Computed values

| compound | space group | case | functional | remark | result |
|---|---|---|---|---|---|
| TaVNi$_6$ intermetallic | Pmm2, no. 25 | - | PBEsol | - | mean density of states in a window of roughly ±0.4 eV centred on E$_F$ 0.756 states/eV per atom |
| PdPt$_5$Ge$_2$Si | Amm2, no. 38 | - | r2SCAN-L | doubtful: the k-mesh, or the interpolation on it, may be too coarse | mean density of states in a window of roughly ±0.2 eV centred on E$_F$ 0.254 states/eV per atom |
| Cu$_3$AsS$_4$ | P$\bar{4}$3m, no. 215 | Sc atom occupying an As lattice site (Sc$_{As}$), 1 in 4 | r2SCAN | - | mean density of states in a window of roughly ±0.4 eV centred on E$_F$ 0.455 states/eV per atom |
| V$_2$Ti$_2$CN$_3$ | R$\bar{3}$m, no. 166 | (11$\bar{2}$0) surface plane, 4.4 Å film | PBEsol | - | work function Φ 3.9 eV |